Simulation summary

Formula	Symmetry	System	Functional	Result
Ba3MoO6	C2/m	-	PBE0+SOC	calculated lowest direct band-gap energy E_dir 4.471 eV
YNiHgSn2	I-4m2	-	SOGGA	D(E) averaged from about 0.2 eV below to about 0.2 eV above E_F 0.313 states/eV per atom
CdHg2ZnTe4	P-4m2	-1% biaxial strain in the (110) plane	evGW0@r2SCAN	calculated lowest direct band-gap energy E_dir 0.757 eV
Hf3SSe4Te	P3m1	-	rVV10	ΔH_f -1.25 eV per atom